DFT results

reaction Al(CH3CH(CH2)CH3)3* → Al(CH3CH(CH2)CH3)2* + CH3CH(CH2)CH3* on Al/Ni-terminated NiAl(110) precovered with 1.2 iPr-amd per nm², 1.64 nm² cell, iPr-amd: N,N'-diisopropylacetamidinate by harmonic transition-state theory on r2SCAN+rVV10//rev-vdW-DF2 (remark: the same calculation in rev-vdW-DF2 missed its lab check on clean surfaces' barriers; getting through the layer probably has a higher barrier; may be too fast, as any rise to the separated fragments isn't counted) => log10 of the reactive sticking probability at 300 °C, assuming no blocking by the layer -5.3
MgO, complex of a substitutional Ti impurity at the Mg site and a Mg vacancy, charge -2, spin 1, about C2v symmetry, nucleus: Ti with 6 O at 2.09 to 2.21 Å, part of the defect and with the most spin by DD-PBE0 on HSE06 geometries (remark: not checked against measurements) => nuclear quadrupole coupling constant C_Q of ⁴⁷Ti -36.8 MHz
the aqueous cleavage of the Si-As bond of SiH2(OH)-AsH2 (a cluster model of arsenic-doped silicon) by water (helped by NH3), 3 further explicit waters, etchant at 1 mol/L, associative path by B3LYP-D4/C-PCM (remark: this method missed its lab check) => free energy difference at 25 °C between the two points that fix the ωB97M-V barrier (upper minus lower) 58.0 kJ/mol
interstitial O near the interface of amorphous SiO2 on amorphous InGaZnO4 (model 2), 5.2 Å into the amorphous InGaZnO4 from interface 2, bonded to 1 O at charge +2, bonded to 1 Si + 2 Zn at charge -2 by HSE06 (remark: one site in one model; its depth differs with its charge; this method missed its lab check) => Fermi-contact term A_iso for O-17, atom of highest spin density, q = -1 -51.2 MHz
*CH₃CH(CH₂)N → *CH₃CH(CH)N + *H on the Co/Si-terminated CoSi₂(110) facet by optB88-vdW//rev-vdW-DF2 (remark: the same calculation in rev-vdW-DF2 missed its lab check) => transition-state energy relative to the adsorbed reactant 0.46 eV
amorphous In-Ga-Zn-O (In:Ga:Zn = 1:2:1), In atom (with a share of the trapped electrons; neighbours O at 2.13, 2.19 and 2.25 Å; nearest metal Ga at 2.88 Å; 2.83 Å from the defect) at interstitial H (charge -1; as a hydroxyl; nearest metals Ga at 2.4 Å, Ga at 2.4 Å, In at 2.8 Å, Ga at 2.9 Å and Ga at 3.0 Å) by LAK on r2SCAN geometries (remark: such values missed their lab check, which had only other elements; a learned potential made the glass; it may ionize in a larger cell; metals trap two of the electrons, and in HSE06 such forms are almost never as stable as charge +1; includes a lasting rearrangement of the glass) => nuclear quadrupole interaction constant C_Q(¹¹⁵In) -378 MHz, quadrupole asymmetry parameter η 0.17
bare h-La₂O₃(0001) slab, reaction La* + CH3COOH(g) → La(CH3COO)* + H* (on O) at a top La atom (originally bonded to 6 O), surface area of 1.20 nm² per cell by HSE06-D3(BJ)//r2SCAN+rVV10 (remark: not checked against measurements) => reaction energy of the ligand's uptake -1.99 eV
SiHCl₃* → SiCl₃* + H* on Co/Si-terminated CoSi(100) with 3.4 preadsorbed CO per nm², in-plane cell area 1.17 nm² by harmonic transition-state theory on optB88-vdW//rev-vdW-DF2 (remark: the same calculation in rev-vdW-DF2 missed its lab check on clean surfaces' barriers; an adsorbed state may be short-lived; an earlier saddle may be higher; may be too fast, as any rise to the separated fragments isn't counted) => log10 of the forward rate constant in s⁻¹ at 200 °C 6.0, log10 of the forward rate constant in s⁻¹ at 300 °C 7.1, log10 of the forward rate constant in s⁻¹ at 400 °C 7.9
substitutional carbon defect (C_Si) near the SiO₂-on-SiC interface (4H polytype, (11̄00) plane), 0.3 Å deep in the 4H-SiC at interface 2, bonded to 3 C atoms and 1 O atoms by r²SCAN (remark: one site in one model; a metastable level in HSE06; includes a wider rearrangement of the stack; the same calculation in HSE06 missed its lab check) => defect level (+2/+1) above E_V of 4H-SiC 0.56 eV
180° domain wall on the (010) plane of Pca2_1 ZrO₂, same tetragonal pattern in both domains, no polar-layer offset, 0% strain along a and -3% along b, both perpendicular to the polarization by LDA on r2SCAN+rVV10 geometries (remark: not checked against measurements; no true barrier, as the top lies below an end in this method; may be far too low, as this method favours a form midway through the step) => rigid-wall hopping barrier for one step, O staying in its cation tetrahedron -0.6 mJ/m²
surface-fluorinated α-Al₂O₃(0001), 15.3 F nm⁻², ligand transfer F* + B(CH3)3 → CH3* + BF(CH3)2, which hands CH3 to a top Al atom (originally bonded to 3 O and 3 F), surface area of 1.37 nm² per cell by HSE06-D3(BJ)//r2SCAN+rVV10 (remark: r2SCAN+rVV10 missed its lab check on barriers; a surface atom is also pulled from its site) => activation barrier relative to the adsorbed state 2.92 eV, transition state energy with respect to the separated reactants 2.56 eV, barrier for the reverse step, starting from the adsorbed products 0.56 eV
gas-phase dissociative ionization e⁻ + Ru(acac)2(cod) → Ru(acac)(cod) + acac⁺ (rearranged) + 2 e⁻, acac: acetylacetonato, cod: 1,5-cyclooctadiene by r2SCAN-D4//ωB97X-D3(BJ) (remark: not checked against measurements) => E_th (thermochemical, 0 K) 11.40 eV